Calculations on orthorhombic Ba2NZn in Pnma, no. 62 with r²SCAN+rVV10 yield an unscreened Drude plasma frequency ħω_p of 1.94 eV, a minimum unscreened plasma energy over polarizations of 1.73 eV, a lowest plasmon energy ħω_pl of 1.49 eV, a transparency window width above the plasmon energy of 0.00 eV, a solar energy absorption of an opaque layer of 66 % and a luminous transmittance of a 10 nm thick film of 54 %.

With r²SCAN+rVV10, we obtain for monoclinic BrCl2Cu2Tl in P21/m, no. 11 a me* of 0.62 mₑ.

Calculations on orthorhombic CaFe2O6Y in Pmn21, no. 31 with r²SCAN+U yield a m*h,b of 0.79 mₑ, a c-axis hole effective mass of 0.95 mₑ and a hole effective mass along a of 21 mₑ.

Calculations on rhombohedral As2HfRa in R-3m, no. 166 with r²SCAN+rVV10 yield an electronic density of states at the Fermi level N(EF) of 0.13 per eV per atom.

With r²SCAN+rVV10, we obtain for monoclinic Ce2K3PaTe6 in C2/m, no. 12 a nearest-neighbour Pa–Te distance of 3.16 Å, a nearest-neighbour Ce–Te distance of 3.22 Å and a nearest-neighbour K–Te distance of 3.49 Å.

With r2SCAN, we obtain for rhombohedral Ni3Pt4 in R3, no. 146 a site-resolved magnetic moment (Ni) of 1.01 Bohr magnetons.

Calculations on BaHo4Si5O17 in P21/m with r2SCAN yield an enthalpy of formation of -3.49 eV/atom.

Calculations on tetragonal AgAs2CuSr in P4/nmm, no. 129 with r2SCAN yield a free-carrier plasma frequency of 4.55 eV, a root-mean-square Fermi velocity of 7.90 ×10⁵ m/s, a λ × ρ0 of 19.8 ×10⁻¹⁶ Ω m², an ωp,min of 1.42 eV, a largest principal plasma frequency of 5.48 eV and a ρ × λ (best axis) of 13.8 ×10⁻¹⁶ Ω m².

Calculations on tetragonal HfMgY2 in P4/mmm, no. 123 with r2SCAN yield an imaginary part of the dielectric constant due to interband transitions at 3 eV of 9.5 and an imaginary part of the dielectric constant due to interband transitions at 5 eV of 4.0.

Calculations on tetragonal C24H28LiN8PrS4 in I-4, no. 82 with r²SCAN+rVV10 yield a mean Bader effective charge QB of Li of 0.92 e, a mean Bader effective charge QB of Pr of 2.08 e, a mean Bader effective charge QB of C of 0.31 e, a mean Bader effective charge QB of N of -1.33 e, a mean Bader effective charge QB of H of 0.05 e and a mean Bader effective charge QB of S of -0.28 e.

Calculations on Ca2HgF6 in Immm with r2SCAN yield a mean Bader basin volume V_Bader of Ca of 11.4 Å^3, a mean Bader basin volume V_Bader of Hg of 17.1 Å^3 and a mean Bader basin volume V_Bader of F of 13.9 Å^3.

With r2SCAN, we obtain for monoclinic Fe2In5Ti4 in P2/m, no. 10 an elastic stiffness constant C44 of 58.9 GPa, an elastic stiffness constant C55 of 52.9 GPa, an elastic stiffness constant C66 of 63.5 GPa, an elastic stiffness constant C15 of -15.9 GPa, an elastic stiffness constant C25 of 8.4 GPa and an elastic stiffness constant C35 of 6.4 GPa.

Calculations on monoclinic Cu2Ni6Pt in C2/m, no. 12 with r2SCAN yield a site-resolved magnetic moment (Pt) of 0.25 Bohr magnetons.

Calculations on tetragonal P2SiSr in I-42d, no. 122 with r2SCAN yield a G of 29.4 GPa, a modulus of elasticity of 76.0 GPa, a Poisson's ratio (μ) of 0.29, a ρ of 3.21 g/cm³, a bulk modulus B of 53.2 GPa and a universal anisotropic index of 0.81.

With r²SCAN+rVV10, we obtain for monoclinic Cr2Te6Tl3U in C2/m, no. 12 a magnitude of the Cr spin magnetic moment with spin-orbit coupling of 3.45 Bohr magnetons, a magnitude of the U spin magnetic moment with spin-orbit coupling of 2.25 Bohr magnetons and a net spin moment with SOC of 8.91 μB per formula unit.

Calculations on hexagonal GaNb2Ni3 in P63/mmc, no. 194 with r2SCAN yield an atomic volume of 13.3 Å³ per atom.

With r²SCAN+rVV10, we obtain for orthorhombic Ba2MnSe2Te in Pnma, no. 62 a Pugh's ductility index (B/G) of 1.83, a speed of sound (longitudinal) of 3.58 km s⁻¹, a shear wave velocity of 2.01 km s⁻¹, a Debye-averaged speed of sound of 2.24 km s⁻¹, a θD of 210 K and a minimum lattice contribution to the thermal conductivity of 0.42 W/(m K).

With r²SCAN+rVV10 shifted to the HSE06 gap, we obtain for monoclinic HoPaS4 in P2/m, no. 10 an index of refraction at 589 nm approximately perpendicular to the bc-plane of 2.42, a refractive index nb at 589 nm of 2.73 and a n (λ = 589 nm, E at 8° to c) of 2.77.

Calculations on monoclinic IrLiO8S2 in C2/m, no. 12 with r2SCAN yield a spin-orbit-corrected cohesive energy E_coh of 4.44 eV/atom.

With r²SCAN+rVV10, we obtain for trigonal ClGd2H2I3 in P3m1, no. 156 a m* of holes parallel to the (001) plane of 1.2 mₑ and a c-axis hole effective mass of 6.1 mₑ.

With r²SCAN+U, we obtain for trigonal CaCl6CsNp in P-31c, no. 163 a n(Cs 5p) per atom summed over filled states of 6.0, a normalized first moment of the occupied Cs 5p projected density of states about the VBM of -7.75 eV, a n(Np 6d) per atom summed over filled states of 1.6, a n(Np 5f) per atom summed over filled states of 4.2, a normalized first moment of the occupied Np 5f projected density of states about the VBM of -0.22 eV and a n(Cl 3p) per atom summed over filled states of 5.6.

With r2SCAN, we obtain for hexagonal CuGeYb in P63/mmc, no. 194 an enthalpy of formation of -0.61 eV/atom.

With r2SCAN, we obtain for tetragonal AuPd9Sc2 in P4/mmm, no. 123 an imaginary part of the dielectric constant due to interband transitions at 0.5 eV of 73, an imaginary part of the dielectric constant due to interband transitions at 0.75 eV of 43, an imaginary part of the dielectric constant due to interband transitions at 1 eV of 30, an imaginary part of the dielectric constant due to interband transitions at 1.25 eV of 27, an imaginary part of the dielectric constant due to interband transitions at 1.5 eV of 19 and an imaginary part of the dielectric constant due to interband transitions at 2 eV of 22.

Calculations on tetragonal KLi2PS4 in I-42m, no. 121 with r2SCAN yield a mean Bader effective charge QB of K of 0.82 e, a mean Bader effective charge QB of Li of 0.90 e, a mean Bader effective charge QB of P of 1.58 e and a mean Bader effective charge QB of S of -1.05 e.

With r2SCAN, we obtain for tetragonal NiRuScSi2 in I-4m2, no. 119 a bulk modulus K of 169 GPa.

Calculations on orthorhombic Am2CuRbS4 in Cmcm, no. 63 with r2SCAN yield a n(Rb 4p) per atom summed over filled states of 6.0, a DOS-weighted average of E − EF over occupied Rb 4p states of -10.92 eV, a n(Cu 3d) per atom summed over filled states of 9.6, a DOS-weighted average of E − EF over occupied Cu 3d states of -2.39 eV, a n(Am 6d) per atom summed over filled states of 2.0 and a n(Am 5f) per atom summed over filled states of 6.5.

With r2SCAN, we obtain for LaMgRhSi2 in I-4m2 a G of 62.6 GPa, a modulus of elasticity of 158 GPa, a Poisson's ratio (μ) of 0.26, a ρ of 5.68 g/cm³, a bulk modulus B of 109 GPa and a universal anisotropic index of 0.32.

With r²SCAN+rVV10, we obtain for Zr3TiSe8 in R-3m a nearest-neighbour Ti–Se distance of 2.59 Å and a nearest-neighbour Zr–Se distance of 2.68 Å.

With r2SCAN, we obtain for orthorhombic La3OS3 in Pnma, no. 62 an electric field gradient Vzz at O of 1.50 ×10²¹ V/m², an EFG asymmetry parameter η at the O site of 0.65, an unsigned quadrupole coupling constant (QCC) of O of 0.931 MHz and a highest pure quadrupole resonance frequency of oxygen of 0.261 MHz.

Calculations on Ti2Pd2Zn in P4/mbm with r2SCAN yield an imaginary part of the dielectric constant due to interband transitions at 3 eV of 8.8 and an imaginary part of the dielectric constant due to interband transitions at 5 eV of 13.

With r²SCAN+rVV10, we obtain for Li3LaPo3 in R-3 a computed energy band gap of 2.03 eV.

Calculations on Sr4NiGa3 in Pmm2 with r2SCAN yield an elastic stiffness constant C44 of 22.0 GPa, an elastic stiffness constant C55 of 12.9 GPa and an elastic stiffness constant C66 of 21.5 GPa.